Calculated properties

Compound  Method  Shortest bond from adsorbate C to surface Mo [Å]  Shortest bond from adsorbate O to surface Mo [Å]  Longest C-C bond length within the adsorbate [Å]  C-H bond length within the adsorbate [Å]  C-O bond length within the adsorbate [Å]
CCHC(C)O* on Mo(321)  rev-vdW-DF2  2.04  2.14  1.48  1.10  1.39